[DFT (LDA)] LiTlCl2 (Cmcm) (remark: without LO-TO splitting): highest optical phonon frequency at Γ = 405 cm⁻¹
[MACE-MPA-0 (machine-learned potential)] Ti3Rh2CoAl3 (P-62m): volume = 14.8 Å^3/atom
[DFT-PBEsol] CsIF6 (R-3): volume = 19.6 Å^3/atom
[DFT-HSE06] V₃CN₂ (Amm2): density of states within about 0.2 eV of the Fermi energy = 0.176 states/eV per atom
[PET-OMat-S (machine-learned potential)] Sc2RuFe (P4/mmm): elastic tensor component C44 = 36.84 GPa, ν (Hill average) = 0.246, aggregate compressional wave velocity VP = 4.270 km/s, aggregate shear-wave velocity VS = 2.479 km/s, Debye temperature (elastic) = 323.7 K
[DFT-HSE06] RuPt (Pmma), using the RuRh cell parameters: calculated band gap = 0.00 eV
[PBEsol+U+D3(BJ)+SOC] MgZn3Se2Te2 (P3m1), at 4 GPa: volume = 23.9 Å^3/atom
[DFT-r2SCAN] CaRhO₆Br (P312) (remark: doubtful): static dielectric constant = 13.9
[DFT (LDA)] HfCuAl₅ (P4/mmm): density of states within about 0.2 eV of the Fermi energy = 0.434 states/eV per atom
[r2SCAN+rVV10] Zr₃Nb₃Ir₂ (R32) (remark: doubtful: the average over energy may be far from the value at the Fermi level itself, and can even change the other way): density of states within about 0.2 eV of the Fermi energy = 0.757 states/eV per atom
[DFT-r2SCAN] stannite Cu2HgSiTe4 (I-42m): volume = 28.0 Å^3/atom
[DFT (LDA)] Ti₃TeSe (Cmcm) (remark: doubtful: it includes the strain energy of another functional's geometry): enthalpy of mixing ΔH_mix from the I4/mmm end members Ti₃Te₂ and Ti₃Se₂ = 8.157 meV/atom